{"formula": "HCHO(a) → HCO(a) + H(a) on the Rh(100) facet", "xc": "harmonic transition-state theory on rev-vdW-DF2", "remark": "this method missed its lab check on barriers", "log10 of the forward rate constant in s⁻¹ (200 °C)": 12.7, "log10 of the forward rate constant in s⁻¹ (300 °C)": 12.8, "log10 of the forward rate constant in s⁻¹ (400 °C)": 12.8, "log10 of the backward rate constant in s⁻¹ (300 °C, per site at unit coverages)": 6.7, "log10 of the reaction probability per collision from the gas (300 °C)": 0.0}